Computed values

With DFT (r2SCAN), we obtain for MgCdHf2N4 in P2/c, #13 a volumetric mass density of 9.58 g cm⁻³, an energy relative to the most stable decomposition products of 95 meV per atom and a cohesive energy of 5.62 eV/atom.

Calculations on Be2GeSiAs4 in P2_1, #4 with r²SCAN+rVV10 yield a volumetric mass density of 4.53 g cm⁻³, an energy relative to the most stable decomposition products of 14 meV per atom and a cohesive energy of 3.87 eV/atom.

Calculations on WO3 in Amm2 with DFT (r2SCAN) yield a volumetric mass density of 6.89 g cm⁻³, an energy relative to the most stable decomposition products of 12 meV per atom and a cohesive energy of 6.42 eV/atom. When WO3 (P21/c) is measured, the density is 7.16 g/cm³ (crystalline, approximate) and the cohesive energy is 2439.8 kJ/mol, or 6.3217 eV per atom (standard enthalpy of atomisation at 298 K).

Calculations on Sc3Ti3BTe2 in P-62m with DFT (r2SCAN) yield a volumetric mass density of 5.35 g cm⁻³, an energy relative to the most stable decomposition products of 49 meV per atom, a cohesive energy of 4.85 eV/atom and an electronic density of states at the Fermi level N(E_F) of 0.07 per eV per atom.

With DFT (r2SCAN), we obtain for Re3Pt9B4 in P-62m a volumetric mass density of 18.22 g cm⁻³, an energy relative to the most stable decomposition products of 177 meV per atom, a cohesive energy of 6.26 eV/atom and an electronic density of states at the Fermi level N(E_F) of 0.41 per eV per atom.

With DFT (r2SCAN), we obtain for LaNiGa3 in Cmmm, #65 a volumetric mass density of 6.83 g cm⁻³, an energy relative to the most stable decomposition products of 183 meV per atom, a cohesive energy of 3.90 eV/atom and an electronic density of states at the Fermi level N(E_F) of 0.79 per eV per atom.

Calculations on Sr16Ca8NiTi23O72 in P4/mmm, #123 with DFT (r2SCAN) yield a volumetric mass density of 4.77 g cm⁻³, an energy relative to the most stable decomposition products of 27 meV per atom and a cohesive energy of 6.37 eV/atom.

With r²SCAN+U, we obtain for AlTi15O32 in P-4m2, #115 a volumetric mass density of 3.82 g cm⁻³, an energy relative to the most stable decomposition products of 32 meV per atom and an electronic density of states at the Fermi level N(E_F) of 0.10 per eV per atom.

With DFT (r2SCAN), we obtain for Ba3Y4O9 in R32, #155 a volumetric mass density of 5.55 g cm⁻³, an energy relative to the most stable decomposition products of 24 meV per atom and a cohesive energy of 6.47 eV/atom.

With DFT (r2SCAN), we obtain for TaNiB2 in Cmcm, #63 a volumetric mass density of 11.51 g cm⁻³, an energy relative to the most stable decomposition products of 36 meV per atom, a cohesive energy of 6.89 eV/atom and an electronic density of states at the Fermi level N(E_F) of 0.27 per eV per atom. As measured, TaNiB2 (phase not stated) has a density of 10.1 g/cm³.

With DFT (r2SCAN), we obtain for Co10AlB3 in Fm-3m, #225 a volumetric mass density of 7.79 g cm⁻³, an energy relative to the most stable decomposition products of 65 meV per atom, a cohesive energy of 5.09 eV/atom and an electronic density of states at the Fermi level N(E_F) of 0.92 per eV per atom.

With r²SCAN+U+rVV10, we obtain for Cu2WO4 in I4_1/amd, #141 a volumetric mass density of 6.34 g cm⁻³ and an energy relative to the most stable decomposition products of 159 meV per atom.

With r²SCANh, we obtain for BaZn7Sc16O32 in P-43m, #215 a volumetric mass density of 4.44 g cm⁻³ and an energy relative to the most stable decomposition products of 50 meV per atom.

Calculations on KBa4Sr3Bi3Te3 in R3 with r²SCAN+rVV10 yield a volumetric mass density of 5.61 g cm⁻³, an energy relative to the most stable decomposition products of 33 meV per atom and a cohesive energy of 3.69 eV/atom.

With DFT (r2SCAN), we obtain for Nd7CO10 in P-1, #2 a volumetric mass density of 6.98 g cm⁻³ and an energy relative to the most stable decomposition products of 42 meV per atom.

Calculations on antiperovskite La3PbC with r²SCAN+rVV10 yield a volumetric mass density of 7.44 g cm⁻³, an energy relative to the most stable decomposition products of -29 meV per atom, a cohesive energy of 5.28 eV/atom and an electronic density of states at the Fermi level N(E_F) of 0.49 per eV per atom.

With DFT (r2SCAN), we obtain for Y15CuTi15WO56 in R-3m, #166 a volumetric mass density of 5.14 g cm⁻³, an energy relative to the most stable decomposition products of 17 meV per atom and a cohesive energy of 6.97 eV/atom.

With r²SCAN+rVV10, we obtain for CsSc4O2N3 in R-3m a volumetric mass density of 4.92 g cm⁻³, an energy relative to the most stable decomposition products of 48 meV per atom and a cohesive energy of 6.26 eV/atom.

Calculations on CaHf3N4 in P6_3/mmc, #194 with DFT (r2SCAN) yield a volumetric mass density of 10.72 g cm⁻³, an energy relative to the most stable decomposition products of -8 meV per atom, a cohesive energy of 6.92 eV/atom and an electronic density of states at the Fermi level N(E_F) of 0.10 per eV per atom.

Calculations on NaCaMgZrCo3Si3 in P4/nmm, #129 with r²SCAN+rVV10 yield a volumetric mass density of 4.08 g cm⁻³, an energy relative to the most stable decomposition products of 40 meV per atom, a cohesive energy of 4.56 eV/atom and an electronic density of states at the Fermi level N(E_F) of 0.51 per eV per atom.

With DFT (r2SCAN), we obtain for Rb2CaCdF6 in P4/mbm a volumetric mass density of 4.20 g cm⁻³, an energy relative to the most stable decomposition products of -2 meV per atom and a cohesive energy of 4.21 eV/atom.

Calculations on KMgP in P4/nmm with DFT (r2SCAN) yield a volumetric mass density of 2.10 g cm⁻³, an energy relative to the most stable decomposition products of -167 meV per atom and a cohesive energy of 2.79 eV/atom.

With DFT (r2SCAN), we obtain for ZrZn3 in Fm-3m, #225 a volumetric mass density of 7.48 g cm⁻³, a cohesive energy of 2.70 eV/atom and an electronic density of states at the Fermi level N(E_F) of 0.302 per eV per atom.

With DFT (r2SCAN), we obtain for TiSi2N4 in R-3m, #166 a volumetric mass density of 3.63 g cm⁻³ and a cohesive energy of 6.04 eV/atom.